Calculated properties

v2-sregTM predicts that WCu5 in P-62m (on the lattice of WNi5) has a N(E) within ~0.2 eV of EF of 0.320 states/eV per atom.

HISS predicts that cubic Ti3Sn in Pm-3m (shear strain of +1.12% between the [110] and [001] directions) has a N(E) within ~0.2 eV of EF of 0.803 states/eV per atom, a ΔE vs. the undeformed cell of 0.634 meV per atom and a tangential stress of 1.158 GPa.

OFR2 predicts that Cu7Ag in P-6m2 has a N(E) within ~0.2 eV of EF of 0.350 states/eV per atom.

DFT (PBEsol) predicts that orthorhombic Y2Pt3Pd3 in Pmmm (under biaxial strain of +2% in the (001) plane) has a N(E) within ~0.2 eV of EF of 0.730 states/eV per atom, a ΔE vs. the undeformed cell of 7.219 meV per atom and a half-trace of the in-plane stress tensor (compression negative) of 3.494 GPa.

DFT-LDA gives tetragonal CaCrO2 in P4/mmm (at the lattice parameters of CaCuO2) a N(E) within ~0.2 eV of EF of 0.690 states/eV per atom, a ⟨vF⟩ of 2.702 10⁵ m/s, a spin polarisation near the Fermi level of 55.91 % and a maximum local spin moment of 1.683 Bohr magnetons.

DFT (PBEsol) gives NbMoIr2Co4 in Cmmm a N(E) within ~0.2 eV of EF of 0.813 states/eV per atom, a spin polarisation near the Fermi level of 9.14 % and a maximum local spin moment of 0.144 Bohr magnetons.

rVV10 gives orthorhombic NbTe3 in Cmcm a N(E) within ~0.2 eV of EF of 0.479 states/eV per atom, a modulus of rigidity (Hill average) of 22.37 GPa, a Young's modulus (Voigt–Reuss–Hill average) of 56.89 GPa and a Poisson's ratio νH in the Hill approximation of 0.272.

HISS+SOC predicts that tetragonal Pt6GaGe in I-42m (under biaxial strain of +0.8% in the (001) plane) has a N(E) within ~0.2 eV of EF of 0.404 states/eV per atom.

r2SCAN+SOC gives Mn2RuGa in P4/mmm (on the lattice of Mn2FeGa) a N(E) within ~0.2 eV of EF of 0.520 states/eV per atom, a maximum local spin moment of 3.144 Bohr magnetons and a maximum on-site orbital magnetic moment (absolute value) of 0.012 Bohr magnetons.

r2SCAN meta-GGA predicts that orthorhombic MnCo4Ga3 in Pmmm (remark: doubtful) has a N(E) within ~0.2 eV of EF of 0.364 states/eV per atom, a spin polarisation near the Fermi level of 46.98 % and a maximum local spin moment of 3.331 Bohr magnetons.

rev-vdW-DF2 gives trigonal HfPtVS6 in P312 a N(E) within ~0.2 eV of EF of 0.416 states/eV per atom, a spin polarisation near the Fermi level of 99.84 % and a maximum local spin moment of 1.076 Bohr magnetons.

r2SCAN meta-GGA gives orthorhombic Ti3Rh2Cu2Al in Pmm2 (+2.4% biaxial strain parallel to (001), zero out-of-plane strain) a N(E) within ~0.2 eV of EF of 0.865 states/eV per atom and a half-trace of the in-plane stress tensor (compression negative) of 6.409 GPa.

DFT (PBEsol) gives rhombohedral Ce2SeH4 in R-3m a N(E) within ~0.2 eV of EF of 1.855 states/eV per atom, a spin polarisation near the Fermi level of 90.77 % and a maximum local spin moment of 0.874 Bohr magnetons.

TM gives tetragonal LiZr2Mo in P4/mmm (remark: doubtful: it relaxed to a cell whose proportions differ from the given one's by over 8%) a N(E) within ~0.2 eV of EF of 1.096 states/eV per atom and a ⟨vF⟩ of 2.909 10⁵ m/s.

r2SCAN meta-GGA predicts that orthorhombic Ir2InB in Cmcm (uniaxially strained by +1% along [010], zero transverse strain) (remark: doubtful: the average over energy may be far from the value at the Fermi level itself, and can even change the other way) has a N(E) within ~0.2 eV of EF of 0.295 states/eV per atom.

DFT-LDA gives trigonal La3Sb2Te in P-3m1 a N(E) within ~0.2 eV of EF of 0.315 states/eV per atom.

r2SCAN-L predicts that Zn3Sb2 in C2/m (+1.2% biaxial strain in the (010) plane) (remark: doubtful: the average over energy may be far from the value at the Fermi level itself, and can even change the other way) has a N(E) within ~0.2 eV of EF of 0.028 states/eV per atom.

GAM predicts that rhombohedral CaTcF6 in R-3 (remark: doubtful: the average over energy may be far from the value at the Fermi level itself, and can even change the other way) has a N(E) within ~0.2 eV of EF of 1.948 states/eV per atom.

DFT (PBEsol) gives PtPd2Al in P4/mmm (on the lattice of PtPd2In) a N(E) within ~0.2 eV of EF of 0.847 states/eV per atom, a ⟨vF⟩ of 3.408 10⁵ m/s, a modulus of rigidity (Hill average) of 50.35 GPa, a Young's modulus (Voigt–Reuss–Hill average) of 133.4 GPa, an elastic stiffness c11 of 170.9 GPa and an elastic stiffness c12 of 93.87 GPa.

TASK gives LaPtAuIn2 in P4/nmm a N(E) within ~0.2 eV of EF of 0.549 states/eV per atom.

DFT (PBEsol) gives MgCd3Ga5 in Fmm2 (+2.4% shear strain between [100] and [001]) a N(E) within ~0.2 eV of EF of 0.360 states/eV per atom, a ΔE vs. the undeformed cell of 0.444 meV per atom and a tangential stress of 0.368 GPa.

DFT (PBEsol) predicts that Hf5ZrN2 in C2 has a N(E) within ~0.2 eV of EF of 0.707 states/eV per atom.

DFT (PBEsol) predicts that orthorhombic MoCu2B4 in Immm (uniaxially strained by +2.25% along [010], zero transverse strain) has a N(E) within ~0.2 eV of EF of 0.572 states/eV per atom, a ΔE vs. the undeformed cell of 4.649 meV per atom and a uniaxial normal stress (compression negative) of 7.573 GPa.

DFT (PBEsol) predicts that monoclinic Mo2TaNbAs6 in Cm (P = 6 GPa) has a N(E) within ~0.2 eV of EF of 0.428 states/eV per atom.

r2SCAN meta-GGA gives CoPdAs in P4/nmm (on the lattice of CoCuAs) a N(E) within ~0.2 eV of EF of 0.308 states/eV per atom.

r2SCAN+rVV10 predicts that trigonal Ge3SSe2Te3 in P3m1 has a N(E) within ~0.2 eV of EF of 0.484 states/eV per atom.

v2-sregTM gives hexagonal Zr2CoAs2 in P63/mmc a N(E) within ~0.2 eV of EF of 0.356 states/eV per atom and a maximum local spin moment of 0.704 Bohr magnetons.

HSE06 hybrid DFT gives Hf3NiC in Cmcm a N(E) within ~0.2 eV of EF of 0.453 states/eV per atom.

MGGAC predicts that Ti3TaSn2 in P-3m1 has a N(E) within ~0.2 eV of EF of 0.672 states/eV per atom.

HSE06 hybrid DFT gives tetragonal Mg4IrCu3 in P4/mmm a N(E) within ~0.2 eV of EF of 0.306 states/eV per atom.

r2SCAN meta-GGA predicts that Pt2Mo-type VNi2 in Immm (+2.4% biaxial strain in the (001) plane) has a N(E) within ~0.2 eV of EF of 0.900 states/eV per atom, a ⟨vF⟩ of 3.393 10⁵ m/s and a half-trace of the in-plane stress tensor (compression negative) of 9.705 GPa.

DFT-LDA gives trigonal CsTlTaCl6 in P3m1 (+3% biaxial strain parallel to (0001), zero out-of-plane strain) a N(E) within ~0.2 eV of EF of 1.111 states/eV per atom.